When MgZr3NiIr2Al2 (space group Amm2) is calculated with r2SCAN meta-GGA, the zirconium 4d density of states at the Fermi energy per eV per zirconium atom is 0.72, the nickel 3d density of states at the Fermi energy per eV per nickel atom is 0.40, the iridium 5d density of states at the Fermi energy per eV per iridium atom is 0.36 and the aluminum 3p density of states at the Fermi energy per eV per aluminum atom is 0.43.
We ran r²SCAN+rVV10 on Ba6Sb2PS (space group No. 14) and found that its barium 5d density of states at the Fermi energy per eV per barium atom is 0.43, its antimony 5s density of states at the Fermi energy per eV per antimony atom is 0.011, its antimony 5p density of states at the Fermi energy per eV per antimony atom is 0.099, its phosphorus 3p density of states at the Fermi energy per eV per phosphorus atom is 0.062 and its sulfur 3p density of states at the Fermi energy per eV per sulfur atom is 0.030.
We ran r2SCAN meta-GGA on Sc3PdZn3Ge2 (space group No. 189) and found that its scandium 3d density of states at the Fermi energy per eV per scandium atom is 0.64, its palladium 4d density of states at the Fermi energy per eV per palladium atom is 0.073, its zinc 3d density of states at the Fermi energy per eV per zinc atom is 0.009, its germanium 4s density of states at the Fermi energy per eV per germanium atom is 0.006 and its germanium 4p density of states at the Fermi energy per eV per germanium atom is 0.13.
We ran r2SCAN meta-GGA on Nb2RuIr (space group No. 123) and found that its niobium 4d density of states at the Fermi energy per eV per niobium atom is 1.15, its ruthenium 4d density of states at the Fermi energy per eV per ruthenium atom is 0.81 and its iridium 5d density of states at the Fermi energy per eV per iridium atom is 0.54.
We ran r2SCAN meta-GGA on SrLa2Mg3 (space group No. 123) and found that its strontium 4d density of states at the Fermi energy per eV per strontium atom is 0.97, its lanthanum 5d density of states at the Fermi energy per eV per lanthanum atom is 1.24 and its lanthanum 4f density of states at the Fermi energy per eV per lanthanum atom is 0.13.
We ran r2SCAN meta-GGA on Ca2NiRhSb2 (space group Ibam) and found that its calcium 3d density of states at the Fermi energy per eV per calcium atom is 0.31, its nickel 3d density of states at the Fermi energy per eV per nickel atom is 0.73, its rhodium 4d density of states at the Fermi energy per eV per rhodium atom is 0.77, its antimony 5s density of states at the Fermi energy per eV per antimony atom is 0.021 and its antimony 5p density of states at the Fermi energy per eV per antimony atom is 0.48.
We ran r2SCAN meta-GGA on LaYGaSn (space group No. 38) and found that its tin 5p density of states at the Fermi energy per eV per tin atom is 0.12.
When Ta4Nb3Mo (space group P4/mmm) is calculated with r2SCAN meta-GGA, the tantalum 5d density of states at the Fermi energy per eV per tantalum atom is 0.96, the niobium 4d density of states at the Fermi energy per eV per niobium atom is 1.14 and the molybdenum 4d density of states at the Fermi energy per eV per molybdenum atom is 0.98.
When ZrPd14In (space group No. 123) is calculated with r2SCAN meta-GGA, the zirconium 4d density of states at the Fermi energy per eV per zirconium atom is 0.25, the palladium 4d density of states at the Fermi energy per eV per palladium atom is 0.83, the indium 5s density of states at the Fermi energy per eV per indium atom is 0.089 and the indium 5p density of states at the Fermi energy per eV per indium atom is 0.29.
When Cu4Ag3 (space group No. 12) is calculated with r2SCAN meta-GGA, the copper 3d density of states at the Fermi energy per eV per copper atom is 0.088 and the silver 4d density of states at the Fermi energy per eV per silver atom is 0.043.
When TiSbSe4 (space group No. 12) is calculated with r²SCAN+rVV10, the titanium 3d density of states at the Fermi energy per eV per titanium atom is 0.68, the antimony 5s density of states at the Fermi energy per eV per antimony atom is 0.30, the antimony 5p density of states at the Fermi energy per eV per antimony atom is 0.046 and the selenium 4p density of states at the Fermi energy per eV per selenium atom is 0.28.
We ran r2SCAN meta-GGA on YCu2GaAl (space group P4/nmm) and found that its yttrium 4d density of states at the Fermi energy per eV per yttrium atom is 0.88, its copper 3d density of states at the Fermi energy per eV per copper atom is 0.13, its gallium 4s density of states at the Fermi energy per eV per gallium atom is 0.045, its gallium 4p density of states at the Fermi energy per eV per gallium atom is 0.57 and its aluminum 3p density of states at the Fermi energy per eV per aluminum atom is 0.35.
We ran r2SCAN meta-GGA on Cu15Zn4In (space group No. 123) and found that its copper 3d density of states at the Fermi energy per eV per copper atom is 0.088, its zinc 3d density of states at the Fermi energy per eV per zinc atom is 0.006, its indium 5s density of states at the Fermi energy per eV per indium atom is 0.083 and its indium 5p density of states at the Fermi energy per eV per indium atom is 0.41.
When Ru9Al3B8 (space group P-62m) is calculated with r2SCAN meta-GGA, the ruthenium 4d density of states at the Fermi energy per eV per ruthenium atom is 0.57, the aluminum 3p density of states at the Fermi energy per eV per aluminum atom is 0.050 and the boron 2p density of states at the Fermi energy per eV per boron atom is 0.069.
When La4BiSe3 (space group No. 139) is calculated with r²SCAN+rVV10, the lanthanum 5d density of states at the Fermi energy per eV per lanthanum atom is 0.79, the lanthanum 4f density of states at the Fermi energy per eV per lanthanum atom is 0.19, the bismuth 6s density of states at the Fermi energy per eV per bismuth atom is 0.005, the bismuth 6p density of states at the Fermi energy per eV per bismuth atom is 0.13 and the selenium 4p density of states at the Fermi energy per eV per selenium atom is 0.058.
When V5W4Ru (space group No. 123) is calculated with r2SCAN meta-GGA, the vanadium 3d density of states at the Fermi energy per eV per vanadium atom is 0.47, the tungsten 5d density of states at the Fermi energy per eV per tungsten atom is 0.37 and the ruthenium 4d density of states at the Fermi energy per eV per ruthenium atom is 0.27.
When La4Cu3Zn (space group Pmm2) is calculated with r2SCAN meta-GGA, the lanthanum 5d density of states at the Fermi energy per eV per lanthanum atom is 1.27, the lanthanum 4f density of states at the Fermi energy per eV per lanthanum atom is 0.12, the copper 3d density of states at the Fermi energy per eV per copper atom is 0.093 and the zinc 3d density of states at the Fermi energy per eV per zinc atom is 0.011.
When MnTa4Se8 (space group No. 194) is calculated with r2SCAN meta-GGA, the manganese 3d density of states at the Fermi energy per eV per manganese atom is 0.12, the tantalum 5d density of states at the Fermi energy per eV per tantalum atom is 0.54 and the selenium 4p density of states at the Fermi energy per eV per selenium atom is 0.078.
When SrIn4Ge2 (space group No. 65) is calculated with r2SCAN meta-GGA, the strontium 4d density of states at the Fermi energy per eV per strontium atom is 0.33, the indium 5s density of states at the Fermi energy per eV per indium atom is 0.19, the indium 5p density of states at the Fermi energy per eV per indium atom is 0.23, the germanium 4s density of states at the Fermi energy per eV per germanium atom is 0.051 and the germanium 4p density of states at the Fermi energy per eV per germanium atom is 0.46.
We ran r2SCAN meta-GGA on CaIr2SiAs (space group No. 129) and found that its calcium 3d density of states at the Fermi energy per eV per calcium atom is 0.39, its iridium 5d density of states at the Fermi energy per eV per iridium atom is 0.43, its silicon 3p density of states at the Fermi energy per eV per silicon atom is 0.28, its arsenic 4s density of states at the Fermi energy per eV per arsenic atom is 0.070 and its arsenic 4p density of states at the Fermi energy per eV per arsenic atom is 0.42.
We ran r2SCAN meta-GGA on RuRhSn4 (space group No. 140) and found that its ruthenium 4d density of states at the Fermi energy per eV per ruthenium atom is 0.66, its rhodium 4d density of states at the Fermi energy per eV per rhodium atom is 0.50, its tin 5s density of states at the Fermi energy per eV per tin atom is 0.063 and its tin 5p density of states at the Fermi energy per eV per tin atom is 0.27.
When Zr3Fe3CuGe2 (space group P-62m) is calculated with r2SCAN meta-GGA, the zirconium 4d density of states at the Fermi energy per eV per zirconium atom is 0.46, the iron 3d density of states at the Fermi energy per eV per iron atom is 0.39, the copper 3d density of states at the Fermi energy per eV per copper atom is 0.081, the germanium 4s density of states at the Fermi energy per eV per germanium atom is 0.007 and the germanium 4p density of states at the Fermi energy per eV per germanium atom is 0.12.
We ran r²SCAN+rVV10 on La3GeBi (space group No. 63) and found that its lanthanum 5d density of states at the Fermi energy per eV per lanthanum atom is 0.87, its lanthanum 4f density of states at the Fermi energy per eV per lanthanum atom is 0.066, its germanium 4s density of states at the Fermi energy per eV per germanium atom is 0.009, its germanium 4p density of states at the Fermi energy per eV per germanium atom is 0.16, its bismuth 6s density of states at the Fermi energy per eV per bismuth atom is 0.004 and its bismuth 6p density of states at the Fermi energy per eV per bismuth atom is 0.072.
When YbRhB4 (space group No. 55) is calculated with r2SCAN meta-GGA, the ytterbium 5d density of states at the Fermi energy per eV per ytterbium atom is 0.14, the ytterbium 4f density of states at the Fermi energy per eV per ytterbium atom is 1.26, the rhodium 4d density of states at the Fermi energy per eV per rhodium atom is 0.51 and the boron 2p density of states at the Fermi energy per eV per boron atom is 0.16.
When PuAgSn (space group No. 194) is calculated with r2SCAN meta-GGA, the plutonium 6d density of states at the Fermi energy per eV per plutonium atom is 0.40, the plutonium 5f density of states at the Fermi energy per eV per plutonium atom is 2.64, the silver 4d density of states at the Fermi energy per eV per silver atom is 0.056, the tin 5s density of states at the Fermi energy per eV per tin atom is 0.016 and the tin 5p density of states at the Fermi energy per eV per tin atom is 0.40.
We ran r2SCAN meta-GGA on Sc3MgZn4 (space group I4/mmm) and found that its scandium 3d density of states at the Fermi energy per eV per scandium atom is 0.72 and its zinc 3d density of states at the Fermi energy per eV per zinc atom is 0.008.
When MgMn2GaO6 (space group No. 1) is calculated with r²SCAN+U, the manganese 3d density of states at the Fermi energy per eV per manganese atom is 0.043, the gallium 4s density of states at the Fermi energy per eV per gallium atom is 0.00, the gallium 4p density of states at the Fermi energy per eV per gallium atom is 0.001 and the oxygen 2p density of states at the Fermi energy per eV per oxygen atom is 0.013.
We ran r²SCAN+rVV10 on MnTaS4 (space group No. 12) and found that its manganese 3d density of states at the Fermi energy per eV per manganese atom is 0.33, its tantalum 5d density of states at the Fermi energy per eV per tantalum atom is 0.60 and its sulfur 3p density of states at the Fermi energy per eV per sulfur atom is 0.18.
When HfPtCuZn (space group No. 216) is calculated with r2SCAN meta-GGA, the hafnium 5d density of states at the Fermi energy per eV per hafnium atom is 1.10, the platinum 5d density of states at the Fermi energy per eV per platinum atom is 0.23, the copper 3d density of states at the Fermi energy per eV per copper atom is 0.17 and the zinc 3d density of states at the Fermi energy per eV per zinc atom is 0.010.
When Pt2AuB (space group R-3m) is calculated with r2SCAN meta-GGA, the platinum 5d density of states at the Fermi energy per eV per platinum atom is 0.16, the gold 5d density of states at the Fermi energy per eV per gold atom is 0.049 and the boron 2p density of states at the Fermi energy per eV per boron atom is 0.21.
When MgB (space group Fmmm) is calculated with r2SCAN meta-GGA, the boron 2p density of states at the Fermi energy per eV per boron atom is 0.22.
We ran r2SCAN meta-GGA on ThNi2B2C (space group No. 139) and found that its thorium 6d density of states at the Fermi energy per eV per thorium atom is 0.69, its thorium 5f density of states at the Fermi energy per eV per thorium atom is 0.31, its nickel 3d density of states at the Fermi energy per eV per nickel atom is 0.64, its boron 2p density of states at the Fermi energy per eV per boron atom is 0.24 and its carbon 2p density of states at the Fermi energy per eV per carbon atom is 0.096.